Within PBEsol, WFe2Ni5 (I4/mmm) is found to have a C13 of 187.8 GPa, a C33 of 355.9 GPa, a C44 of 154.6 GPa, a maximum spin magnetic moment on a single atom of 2.161 μB, a Hill-averaged Poisson ratio of 0.304 and an isotropic aggregate V$_{P}$ of 5.914 km/s.
the magnesium tungsten nitride MgWN$_{2}$ (P6$_{3}$/mmc) was studied in LDA (remark: doubtful), where its conduction-band effective mass equals 0.64 m₀.
Within PBEsol, the indium bismuth selenide InBiSe$_{2}$ (C2/m) is found to have a volume per atom of 30.2 Å3/atom.
Within Stillinger-Weber (force field), Hg$_{3}$SSe$_{2}$ (P3m1) is found to have a volume per atom of 27.1 Å3/atom.
Within PBEsol, KRbCd2Ir2Cl12 (C2) (remark: doubtful) is found to have a conduction-band effective mass of 4.20 m₀.
In2NP (P3m1) (P3m1 order with 38% unlike pairs) was studied in AM05, where its calculated energy gap equals 0.00 eV.
Within r²SCAN-L, the rhodium zinc arsenide Rh$_{3}$Zn$_{2}$As (P$\bar{3}$m1) (on the lattice of Rh3Zn2Sb) is found to have a density of electronic states g(E) within roughly 0.2 eV on either side of the Fermi level of 0.413 states/eV per atom.
Within MS-PBEl, LaPtAuPb$_{2}$ intermetallic (P4/nmm) is found to have a ΔH$_{f}$ of -0.56 eV per atom.
Within HSE06, ZrTi2Pt3Si3 (P3m1) (-2% biaxial strain in the (0001) plane) (remark: doubtful: the result may have an error that comes from the set-up or the analysis) is found to have a conduction-band effective mass of 0.72 m₀.
Within LDA, the rubidium lithium mercury telluride RbLiHgTe$_{2}$ (I$\bar{4}$m2) is found to have a volume per atom of 29.4 Å3/atom.
In$_{3}$BP$_{2}$As$_{2}$ (Cmm2) was studied in r²SCAN0, where its calculated minimum direct band gap equals 2.000 eV.
Ti$_{3}$Fe$_{4}$Sn intermetallic (P4/mmm) was studied in BLYP, where its calculated energy gap equals 0.00 eV.
Within r2SCAN, ZnCd$_{4}$SeTe$_{4}$ (Cm) is found to have a hole effective mass (harmonic mean over directions) of 0.224 m₀, a G$_{H}$ of 16.03 GPa, a Hill-averaged Young's modulus of 42.85 GPa, a Hill-averaged Poisson ratio of 0.337 and an isotropic aggregate V$_{P}$ of 3.394 km/s.
Hf$_{4}$Ag$_{3}$PdCu$_{4}$ intermetallic (Amm2) was studied in r2SCAN, where its volume per atom equals 16.5 Å3/atom.
the zirconium molybdenum nitride ZrMoN$_{2}$ (P4/mmm) was studied in RPA@PBEsol (remark: doubtful: it includes the strain energy of another functional's geometry), where its ΔH$_{f}$ equals -0.94 eV per atom.
the iron silver fluoride FeAg$_{3}$F$_{7}$ (Cmmm) (+1.8% shear strain between [100] and [001]) was studied in WC, where its density of electronic states g(E) within roughly 0.4 eV on either side of the Fermi level equals 0.527 states/eV per atom, its electron spin polarization in an energy window around E$_{F}$ equals 36.07 % and its maximum spin magnetic moment on a single atom equals 3.971 μB.
CdCu$_{2}$SiSe$_{2}$Te$_{2}$ (C2) (-2% uniaxial strain along [001]) was studied in PBEsol, where its hole effective mass (harmonic mean over directions) equals 0.140 m₀, its strain energy equals 1.310 meV atom⁻¹ and its uniaxial stress (+ tensile, − compressive) equals -0.815 GPa.
CuClI (P-1) (-0.75% uniaxial strain along [100]) was studied in r²SCAN+D3(BJ), where its volume per atom equals 25.6 Å3/atom.
Within HSE06, DyFe₃B₂ (P6/mmm) is found to have a magnetization M of 1.90 μ_B/atom.
Within optB88-vdW, C$_{10}$H$_{10}$FeN$_{4}$O$_{10}$ (P$\bar{1}$) (at 1.5 GPa) (remark: doubtful: the gap is so narrow that the bands may be inverted) is found to have a conduction-band effective mass of 5.11 m₀.
Within PBEsol, the copper vanadium aluminum telluride CuV$_{4}$AlTe$_{8}$ (P$\bar{4}$2m) is found to have a magnetization M of 0.57 μ_B/atom.
gold(III) chloride (P2$_{1}$/c) (-1% uniaxial strain along [100]) was studied in GW (G₀W₀@r²SCAN), where its calculated minimum direct band gap equals 3.674 eV.
Mn$_{4}$CoCu$_{7}$Al$_{4}$ intermetallic (P$\bar{4}$3m) was studied in SevenNet-0 (machine-learned potential), where its ΔH$_{f}$ equals -0.14 eV per atom.
Within PBEsol, SnCdCu$_{2}$SeTe$_{3}$ (P1) is found to have an energy relative to the ordered Cm structure of 2.028 meV atom⁻¹.